Compound & Space group & System & Method & Remark & Result \\
\hline
a shorted capacitor of wurtzite AlN (0001) between V(111) electrodes & - & 8 cation planes thick, bcc V strained to fit the film, abrupt single-domain model, planes counted from the interface that the polarization points away from & r2SCAN+rVV10 & not checked against measurements; an electrode reconstructed & mean cation Bader charge in cation plane 1 2.39 e; mean cation Bader charge in cation plane 2 2.40 e; mean cation Bader charge in cation plane 3 2.40 e; mean cation Bader charge in cation plane 4 2.40 e; mean cation Bader charge in cation plane 5 2.40 e; mean cation Bader charge in cation plane 6 2.40 e \\
C-type yttrium oxide & - & Al$_\text{Y}$-Zr$_\text{Y}$ complex, charge +2, C1 symmetry, atom: the defect's Al, with 4 O as neighbours & DFT-r2SCAN & - & single-atom (Einstein) wavenumber (stiffest axis, with all other atoms held) 432 cm-1; single-atom (Einstein) wavenumber (middle axis, with all other atoms held) 413 cm-1; single-atom (Einstein) wavenumber (softest axis, with all other atoms held) 405 cm-1 \\
the gas-phase protolysis Ru(CH2CHCH2)2(cod) + HCl → Ru(CH2CHCH2)(cod)Cl + CH3CHCH2 & - & cod: 1,5-cyclooctadiene & PW6B95-D3(BJ)//ωB97X-D3(BJ) & the same calculation in ωB97M-V missed its lab check on activation energies & transition-state enthalpy at 298 K (relative to the separated reactants, singlet path, step 1 of 2) 52.9 kJ/mol \\
reaction AlH3(N(CH3)3)* → AlH3* + N(CH3)3* on Al/Ni-terminated NiAl(110) precovered with 0.6 iPr-amd per nm² & - & 1.64 nm² cell, iPr-amd: N,N'-diisopropylacetamidinate & harmonic transition-state theory on r2SCAN+rVV10//rev-vdW-DF2 & the same calculation in rev-vdW-DF2 missed its lab check on clean surfaces' barriers; only an estimate, as no saddle converged; may be too fast, as any rise to the separated fragments isn't counted & log10 of the forward rate constant in s⁻¹ (200 °C) 4.6; log10 of the forward rate constant in s⁻¹ (300 °C) 6.1; log10 of the forward rate constant in s⁻¹ (400 °C) 7.1; log10 of the reaction probability per collision from the gas (300 °C, if the layer doesn't block it) 0.0 \\
Si & Fd-3m & Rh on Si's site at the perfect 60° dislocation, Burgers vector 1/2⟨110⟩, line along ⟨110⟩, glide plane (111), core structure: glide set, with a 5/7 ring and its core atoms paired along the line, one defect per 15.4 Å of line & HSE06 on r2SCAN geometries & the same calculation in r2SCAN missed its lab check & binding energy to the dislocation (positive if they attract, Fermi level at mid-gap, charge -1 at the core and +1 in the bulk) 1.33 eV; binding energy to the dislocation (positive if they attract, charge 0) 1.29 eV; binding energy to the dislocation (positive if they attract, charge -1) 1.64 eV \\
gas-phase oxidative addition of CH$_3$CH$_2$I to Cu(acac) to give Cu(C$_2$H$_5$)(acac)I & - & acac: acetylacetonate & ωB97X-D3(BJ) & - & Hirshfeld charge on the Cu in the product 0.50 e \\
Zn$_2$SnO$_4$ (P$_{4122}$) with Ta at 1.5×10²¹ cm⁻³ on 6.25% of Zn sites & - & charge-neutral periodic doping, site bonded to 6 oxygen atoms, cell fixed to the undoped r2SCAN lattice, dopant site symmetry 1, no spin-orbit interaction & HSE06 on r2SCAN geometries & not checked against measurements & band velocity relative to the undoped band's (corrected for the array's band folding, conduction band, at the level that one electron per dopant would reach) 0.93; spectral weight kept by the unfolded band (conduction band, at the level that one electron per dopant would reach) 79 %; share of the band on Ta (conduction band, at the level that one electron per dopant would reach) 2.7 %; share of the band on the replaced atom before doping (conduction band, at the level that one electron per dopant would reach) 1.1 % \\
β-Ga2O3 & C2/m & Be on Ga's site next to interstitial Li, charge +1, spin 1/2, on the Ga site with 4 O at a mean 1.84 Å, about Cs symmetry, nucleus: Ga with 5 O at 1.82 to 1.99 Å and 1 Li at 2.36 Å, 2.35 Å from the atom with the most spin & DD-PBE0 on HSE06 geometries & - & quadrupole coupling eQVzz/h of ⁶⁹Ga 5.87 MHz; net spin on the atom (in its Voronoi cell) -0.001 electrons \\
single interstitial Si atom in a-W$_2$C & - & initial guess: largest voids, structure relaxed, mean across sites & PBEsol on r2SCAN geometries & not checked against measurements; a learned potential made the glass; an estimate, as the glass settled further at some sites; the glass settled further at some sites & solution energy (against bulk Si) 0.06 eV \\
a-In-Zn-O (cation ratio In:Zn = 1:1) & - & In atom (bonded to 5 O at 2.06 to 2.24 Å), defect-free quenched configuration #5 & r2SCAN with semicore states & such values missed their lab check, which had only other elements; a learned potential made the glass & quadrupole coupling C_Q of ¹¹⁵In -151 MHz \\
Si-site P complexed with H in the vicinity of the Si(001)–SiO$_2$ interface & - & 7.8 Å on the silicon side of interface no. 1 & DFT-HSE06 & one site in one model; the passivant doesn't stay bonded at the defect & net spin moment (charge state +2) 0.00 μB \\
amorphous In-Zn oxide (In:Zn = 2:1) & - & O atom (bonded to 2 In and 2 Zn at 1.97 to 2.27 Å), defect-free, quenched sample 3 & r2SCAN with semicore states & such values missed their lab check; a learned potential made the glass & quadrupole coupling C_Q of ¹⁷O 3.83 MHz \\
pristine surface of amorphous Al$_2$O$_3$ & - & Cl atom (bonded to Al of the surface) of reacted BCl3 (split into BCl2 (on Al and O) and Cl (on Al)), 0.90 nm⁻² coverage & r2SCAN ΔSCF on r2SCAN+rVV10 geometries & not checked against measurements; one small patch, and a learned potential made the glass; other products may be lower & core-level Cl 2p3/2 binding-energy shift (relative to Cl bonded to B in gaseous BCl3) -2.58 eV; initial-state part of the Cl 2p3/2 shift (relative to Cl bonded to B in gaseous BCl3) -1.38 eV; final-state (screening) part of the Cl 2p3/2 shift (relative to Cl bonded to B in gaseous BCl3) -1.20 eV \\
bare W(110) & - & surface W atom (bonded to 10 W, and to Br of the adsorbate; level with the adsorbate-free surface's top heavy atom; one of 4 alike) beside reacted TiBr4 (split into Br2Ti (on W) and 2 × Br (on W)), coverage 0.88 per nm² & r2SCAN+rVV10 & other products may be lower & shortest bond length W-W 2.68 Å; longest bond length W-W 3.21 Å; bond length W-Br (to the adsorbate) 2.66 Å \\
one Ir atom filling a monovacancy 4.5 Å beneath the Ti(0001) surface & - & - & rev-vdW-DF2 & this method missed its lab check on pure metals; magnetic, but relaxed without spin & substitution energy (Ir taken from solid Ir, Ti returned to solid Ti) -1.49 eV \\
amorphous multicomponent oxide with In, Ga and Zn cations in a mole ratio of 2:1:3 & - & O atom (bonded to 2 Ga and 1 Zn; 3.13 Å from the defect) at an O vacancy holding one H (charge +1; as H on metal; the missing O was bonded to 3 In; nearest metals In at 2.1 Å, In at 2.2 Å, In at 2.6 Å, Ga at 2.7 Å and Ga at 3.2 Å) & DFT-r2SCAN & such values missed their lab check; a learned potential made the glass & quadrupole coupling C_Q of ¹⁷O 4.76 MHz; field-gradient asymmetry η 0.29 \\
gas-phase dissociative electron attachment e⁻ + SeMe(OSiMe3) → Se(OSiMe3) + CH3⁻ & - & - & r2SCAN-D4//ωB97X-D3(BJ) & not checked against measurements & thermochemical threshold energy at 0 K 2.51 eV \\
bare monoclinic HfO2(-111) & - & surface O atom (bonded to Hf, and to W of the adsorbate; 1.2 Å above the adsorbate-free surface's top heavy atom) beside reacted WCl6 (split into Cl5W (on Hf and O) and Cl (on Hf)), coverage 0.76 per nm² & r2SCAN+rVV10 & other products may be lower & bond length O-Hf 2.22 Å; bond length O-W (to the adsorbate) 1.75 Å \\
amorphous SiO$_2$ capacitor with Mo(110) electrodes and 1.8 excess O atoms per nm² & - & added N atom (bonded to 1 Si at 1.74 Å and 3 Mo at 2.14 Å; 1.5 Å outside the electrode's outer plane) at N on O's site (1.5 Å outside the electrode's outer plane) in a stack & LAK ΔSCF on r2SCAN geometries & atoms' shifts narrowly missed their lab check; one small model of the interface; the stack has a lower, rebuilt form; the oxide's binding energies are probably too high & core-level N 1s binding energy (from the Fermi level, calibrated to one measured line) 396.90 eV \\
isolated Ge adatom on Cu(100) & - & - & transition-state theory on RPBE with r2SCAN+rVV10's prefactor & the same calculation in r2SCAN+rVV10 missed its lab check on barriers & rate per path of hopping in the easiest direction (25 °C) 73 s⁻¹; rate per path of hopping in the easiest direction (100 °C) 10000 s⁻¹; rate per path of hopping in the easiest direction (250 °C) 3e+06 s⁻¹; rate per path of hopping in the easiest direction (400 °C) 6.9e+07 s⁻¹ \\
4H-silicon carbide & - & O$_\text{C}$-Sc$_\text{Si}$ complex, hk configuration, C(h) and Si(k) sites, total magnetic moment 1 μ_B for q = 0 and 0 μ_B for q = -1 & DD-r2SCAN & such values missed their lab check & emission width at 0 K (hole capture at charge -1) 0.47 eV \\
the gas-phase protolysis Rh(hfac)(CO)2 + HI → RhI(CO)2 + Hhfac & - & Hhfac: hexafluoroacetylacetone (enol), hfac: hexafluoroacetylacetonate & transition-state theory with Eckart tunneling on r2SCAN-D4//ωB97X-D3(BJ) & the same calculation in ωB97M-V missed its lab check on rates & log10 of the rate constant in cm³ molecule⁻¹ s⁻¹ (100 °C, high-pressure limit) -21.9; log10 of the rate constant in cm³ molecule⁻¹ s⁻¹ (200 °C, high-pressure limit) -19.9; log10 of the rate constant in cm³ molecule⁻¹ s⁻¹ (300 °C, high-pressure limit) -18.6; log10 of the rate constant in cm³ molecule⁻¹ s⁻¹ (400 °C, high-pressure limit) -17.7 \\
clean Ir(111) & - & Cl atom (bonded to W, and to Ir of the surface; one of 4 alike) of intact adsorbed WCl6, 0.98 nm⁻² coverage & RPBE ΔSCF on r2SCAN+rVV10 geometries & not checked against measurements; at best metastable, as a reacted form is lower & core-level Cl 2p3/2 binding-energy shift (relative to Cl bonded to W in gaseous WCl6, after adding the adsorbate-free surface's work function) -1.99 eV \\
tantalum nitride & P$\bar{6}$2m & Be$_\text{N}$, chemical potentials bounded by the elemental phases or spontaneous vacancy formation, competing compounds not considered & DFT-r2SCAN & not checked against measurements; may not be converged with the cell's size & solution energy (Ta-rich, Be from bulk Be) 2.57 eV; solution energy (N-rich, Be from bulk Be) 5.27 eV \\